DFT results

Crystal  Symmetry  Case  Method  Remark  Orientationally averaged effective hole mass (harmonic average) [m0]
La$_{2}$YLuO$_{6}$ (lanthanum yttrium lutetium oxide)  Pm, No. 6  on the lattice of La2YScO6  MS2  doubtful  2.324
MgLu$_{2}$O$_{4}$ (magnesium lutetium oxide)  I4/mmm, No. 139  -  r2SCAN  doubtful  1.352
LaTaCl$_{8}$ (lanthanum tantalum chloride)  P2, No. 3  -  PBEsol  doubtful  4.029
ordered Sn$_{0.75}$Ge$_{0.25}$SSe  P$\bar{3}$m1, No. 164  -  r²SCAN+D3(BJ)  -  0.530